First-principles data

| compound | case | theory | remark | core-level Si 2p3/2 binding-energy shift (relative to Si bonded to O and 3 C in gaseous SiMe3(OMe)) [eV] | initial-state part of the Si 2p3/2 shift (relative to Si bonded to O and 3 C in gaseous SiMe3(OMe)) [eV] | final-state (screening) part of the Si 2p3/2 shift (relative to Si bonded to O and 3 C in gaseous SiMe3(OMe)) [eV] |
|---|---|---|---|---|---|---|
| fluorinated (-111) surface of monoclinic HfO2 with 18.3 F atoms per nm² | Si atom (bonded to O and 3 C) of intact adsorbed SiMe3(OMe), surface coverage 0.76 nm⁻² | r2SCAN ΔSCF on r2SCAN+rVV10 geometries | not checked against measurements; the surface is metastable, as it has a lower form; a bond of the surface opens | 1.81 | 2.71 | -0.90 |